an optimally tuned hybrid (PBE-based) predicts that Na3SF (Pm-3m, No. 221) has a calculated excess of the least direct gap over the band gap, by the optimally tuned hybrid of 0.16 eV, a tuned share of exact exchange at short range of 41.7 % and a spread of the Wannier function that it's tuned on of 2.16 Å².
r2SCAN, from the optical spectrum predicts that the barium germanide BaGe5 (Imma, No. 74) has a plasma energy of the free electrons of 4.94 eV.